Task: estimate the r2SCAN-D4//ωB97X-D3(BJ) result for the electron-induced loss of a singly charged oxygen cation from gas-phase HONO leaving neutral N(OH) and 2 free electrons (parent molecule: nitrous acid).
Answer: thermochemical threshold Eth(0 K) 19.09 eV

Task: estimate the TASK on r2SCAN geometries result for ZnO (P63mc) with Si on 2.78% of the Zn sites (1.2×10²¹ cm⁻³) (periodic array of neutral dopants, at the undoped r2SCAN lattice, no spin-orbit coupling) (remark: the same calculation in HSE06 missed its lab check).
Answer: calculated shift in band-gap energy when the undoped host is given as many electrons, balanced by a uniform positive background charge -0.130 eV, upward shift of the absorption onset energy (pristine host, same electron density, uniform neutralising background) 1.732 eV, optical effective mass for the same electron doping modelled by a uniform neutralising background instead of dopants 0.540 m_e and unscreened plasma energy Ep of the undoped host with an equal conduction-electron density on a uniform positive background 2.45 eV

Q: What does LAK on r2SCAN geometries give for Si (Fd-3m) with Pb on 3.12% of the Si sites (1.5×10²¹ cm⁻³) (periodic array of neutral dopants, at the undoped r2SCAN lattice, no spin-orbit coupling) (remark: not checked against measurements)?
A: The doped-to-undoped conduction band velocity ratio at the filling level for one electron per dopant, corrected for supercell band folding is 1.02, the Bloch spectral weight of the unfolded CB where EF would lie if each dopant donated one electron is 95 %, the projection of the conduction band onto Pb atoms at the Fermi energy for one electron per dopant atom is 4.8 % and the pre-doping CB weight on the replaced atom at EF for 1 e⁻ per dopant is 3.1 %.

Q: What does optB88-vdW//rev-vdW-DF2 give for Mo–F bond scission of MoF* to Mo* + F* over Mo(110) (remark: the same calculation in rev-vdW-DF2 missed its lab check)?
A: The activation energy from the adsorbed reactant is 0.55 eV.

Q: What does r2SCAN on r2SCAN+rVV10 geometries give for a C atom (in C6H6N; bonded to 2 C and N) of the adsorbed product of the step OH* + aniline → NHPh* + H2O on am-SiO₂ with a surface OH concentration of 4.1 per nm² (surface concentration Γ = 0.69 nm⁻²) (remark: one small patch, and a learned potential made the glass; the surface is metastable, as it has a lower form; the product may have lower forms)?
A: The initial-state Bader charge of C (no core hole) is 0.36 e, the Bader charge of C with the core hole (hole charge included) is -0.82 e and the extra electrons in the adsorbate's Bader volumes with the core hole relative to the ground state (overestimate of charge transfer) is 0.10.

Task: estimate the r2SCAN ΔSCF on HSE06 geometries result for the mean line of the regular Si atoms inside the Si in a stack of SiO₂/Si(001) (remark: one small model of the interface).
Answer: binding energy of the Si 2p core level from the top of the silicon valence band, calibrated using one experimental line 99.29 eV

Q: What does ωB97M-V//ωB97X-D3(BJ) give for the breakup of free CH₂BrI⁻ (a cluster of weakly interacting fragments) into the CH₂I⁻ anion and neutral Br (remark: not checked against measurements)?
A: The E_diss at 0 K is 2.70 eV.

Task: estimate the PBEsol on r2SCAN geometries result for Sb on O's site at the I1 stacking fault on (0001) in ZnO (P63mc) (charge -1) (remark: not checked against measurements).
Answer: dopant segregation energy at the site closest to the fault plane, taken from the side of the polar fault with the lower dopant energy, negative values meaning segregation is favored -0.043 eV and dopant segregation energy at the most favorable site near the fault, taken from the side of the polar fault with the lower dopant energy, negative values meaning segregation is favored -0.063 eV

Q: What does HSE06-D3(BJ)//r2SCAN+rVV10 give for the reaction O-H* + HfCl4 → O-HfCl3* + HCl at a full inhibitor layer of aniline (bound by aniline + OH* → C6H6N* + H2O; 2.3 per nm²), less one molecule per cell, on monoclinic ZrO₂(1̄11), hydroxylated (4.5 bridging OH per nm²) (supercell area of 1.33 nm²) (remark: not checked against measurements; the separated products may be too high)?
A: The ΔE_rxn (separated reactants → separated products) is -2.22 eV.

Task: estimate the r2SCAN result for (La,Ga):Hf₀.₅Zr₀.₅O₂, tetragonal P42/nmc, 6.25% La plus 6.25% Ga cation-site substitution with compensating vacancies on 3.12% of O sites (zero pressure, one Hf₁₄Zr₁₄La₂Ga₂O₆₂ SQS) (remark: not checked against measurements).
Answer: smallest of the three pseudocubic lattice parameters 5.106 Å, intermediate pseudocubic lattice constant 5.141 Å and longest pseudocubic lattice parameter 5.187 Å

Task: estimate the CCSD(T)//ωB97X-D3(BJ) result for the gas-phase ion-pair formation e⁻ + Te(vinyl)Cl → TeCl⁻ + C2H3⁺ + e⁻ (remark: not checked against measurements).
Answer: thermochemical threshold Eth(0 K) 8.90 eV

Q: What does r2SCAN+rVV10//rev-vdW-DF2 give for NH₂-covered Rh(211) (A = 1.07 nm²) (remark: the surface itself rearranges; lies above a mixture of thinner and denser layers in rev-vdW-DF2; the slab's lower magnetic state isn't used)?
A: The average formation energy per adsorbate at a coverage of 13.1 nm⁻², relative to gas-phase NH₃ and H₂ is -0.08 eV.

Q: What does ωB97M-V//ωB97X-D3(BJ) give for the gas-phase dissociation GaFI⁻ → GaI + F⁻ (remark: not checked against measurements)?
A: The E_diss at 0 K is 3.01 eV.

Task: estimate the transition-state theory on r2SCAN+rVV10 result for the etch step (*N)3Si(NH2) + HF(g) → (*N)2SiF(NH2) + *NH (HF breaking the Si-N back bond) on amorphous Si3N4 with 4.3 NH2 and 4.3 NH per nm² (at the Si that starts bonded to N at 1.73, N at 1.73, N at 1.79 and N at 1.79 Å, whose 1.79 Å bond breaks, 1.16 nm² cell) (remark: this method missed its lab check on barriers; its edge-sharing tetrahedra may be unusually reactive; one patch of a glass that a learned potential made; one site of one small amorphous model; the surface is metastable, as it has a lower form).
Answer: log10 of the forward rate per vacant site (s⁻¹) from the gas at a reactant partial pressure of 1 Torr and 250 °C 2.5, log10 of the forward rate per vacant site (s⁻¹) from the gas at a reactant partial pressure of 1 Torr and 600 °C 2.3, log10 of the elementary-step rate constant in s⁻¹ from the adsorbed state at T = 25 °C 0.6, log10 of the elementary-step rate constant in s⁻¹ from the adsorbed state at T = 250 °C 5.3 and log10 of the elementary-step rate constant in s⁻¹ from the adsorbed state at T = 600 °C 7.7

Task: estimate the harmonic transition-state theory on rev-vdW-DF2 result for Mo(NH₂)Br* decomposition to Mo(NH)Br* + H* over Mo/N-terminated β-Mo₂N(001) (remark: this method missed its lab check on barriers).
Answer: 300 °C reverse rate constant per site at unit coverages, log10(k/s⁻¹) 1.8

Task: estimate the r2SCAN result for an In atom (bonded to 5 O; 3.76 Å from the defect) at an O vacancy (charge +2; the missing O was bonded to 3 In and 1 Zn; nearest metals In at 2.3 Å, In at 2.7 Å, Zn at 2.7 Å, In at 2.8 Å and In at 3.4 Å) in amorphous oxide with a metal composition of In:Ga:Zn = 5:1:3 (remark: not checked against measurements; a learned potential made the glass; includes a lasting rearrangement of the glass; without the cell's charged background, about 0.2 eV higher per unit of positive charge; with the core hole its sign may differ).
Answer: initial-state In 1s core-level shift (CLS) from the mean In binding energy in the defect-free film 0.19 eV and initial-state In 1s core-level binding energy shift relative to the same atom in the defect-free structure -0.22 eV

Q: What does HSE06 give for O vacancy near the amorphous Al₂O₃/amorphous InGa₃Zn₂O₈ interface (interface 1, depth 3.2 Å into a-Al₂O₃, 4 aluminum neighbors) (remark: one site in one model; one charge is only metastable; this method missed its lab check)?
A: The ε(+1/0) − E_VBM, a-InGa₃Zn₂O₈ is 3.90 eV, the (+1/0) charge transition level below the CBM of amorphous InGa₃Zn₂O₈ is -1.04 eV, the ε(+1/0) − E_VBM, a-Al₂O₃ is 3.58 eV and the (+1/0) charge transition level below the CBM of amorphous Al₂O₃ is 1.85 eV.

Task: estimate the harmonic transition-state theory on optB88-vdW//rev-vdW-DF2 result for the reaction SiFCH3* → CH3* + SiF* on Ru/Si-terminated CsCl-type RuSi(110) (remark: the same calculation in rev-vdW-DF2 missed its lab check on barriers).
Answer: 200 °C forward rate constant, log10(k/s⁻¹) 0.5, 300 °C forward rate constant, log10(k/s⁻¹) 2.6, 400 °C forward rate constant, log10(k/s⁻¹) 4.1 and 300 °C reverse rate constant per site at unit coverages, log10(k/s⁻¹) 9.1

Task: estimate the HSE06 (partly with r2SCAN force constants) + T-matrix result for interstitial Ni in cubic BAs (F-43m) (neutral) (remark: not checked against measurements).
Answer: resonance frequency for phonon scattering 2.1 THz

Q: What does PBE0-D3(BJ) give for the gas-phase reaction Cu(NH2) → Cu + NH2 (remark: not checked against measurements)?
A: The BDE_298 is 239.7 kJ/mol and the ΔS(298 K, 1 bar) for the reaction is 111 J/(mol K).

Task: estimate the RPBE result for a substitutional Mn impurity at the Ni site in NiSi₂ (Fm3̄m) (remark: not checked against measurements).
Answer: triply degenerate eigenvalue of the elastic dipole tensor (> 0 for dilatation of the crystal) -4.5 eV

Task: estimate the LAK on r2SCAN geometries result for hexagonal GaN (P63mc) with Ge substituting for 6.25% of the N atoms (2.7×10²¹ cm⁻³) (periodic charge-neutral doping, pristine r2SCAN lattice constants, SOC not included) (remark: not checked against measurements; the valence band edge is ill-defined).
Answer: calculated mean energy of the second-lowest minority-spin Ge p level in the gap (above the valence band edge) 1.80 eV, calculated bottom of the second-lowest minority-spin Ge p level in the gap (above the valence band edge) 1.47 eV, calculated top of the second-lowest minority-spin Ge p level in the gap (above the valence band edge) 2.35 eV, filling of the second-lowest minority-spin Ge p level in the gap 31 % and share on Ge of the second-lowest minority-spin Ge p level in the gap 33 %

Q: What does r2SCAN+rVV10//rev-vdW-DF2 give for the reaction Al(Me-amd)Cl* → AlCl* + Me-amd* on Al-terminated RuAl(100) (Me-amd: N,N'-dimethylacetamidinate) (remark: the same calculation in rev-vdW-DF2 missed its lab check)?
A: The activation energy from the adsorbed reactant is 0.57 eV.

Task: estimate the HSE06 on r2SCAN geometries (VASP) result for Cd on In's site at the coherent twin boundary on (111) in InP (F-43m) (a rotation twin, charge -1, relative to its site in the bulk on the polar fault's lower-energy side) (remark: not checked against measurements; uncertain by about 0.005 eV from the potential step across the fault).
Answer: site energy E_site in hexagonal (ABA) stacking at a distance of 1.3 Å from the central plane of the fault in the anion-face direction 0.002 eV, site energy at 2.1 Å from the fault center toward the cation face (cubic stacking) 0.021 eV and E_site (cubic stacking, 4.7 Å from the fault midplane toward the anion face) -0.001 eV